First-principles data

crystal  space group  method  result
AgHgZnInS<sub>4</sub>  I-4  r2SCAN  modulus of rigidity 19 GPa; Young's modulus (Y) 51 GPa
ScSnSe<sub>3</sub>  P-31m  r²SCAN+rVV10  D<sub>calc</sub> 4.93 g cm⁻³; energy relative to competing phases 144 meV atom⁻¹; crystal binding energy relative to isolated atoms 4.23 eV per atom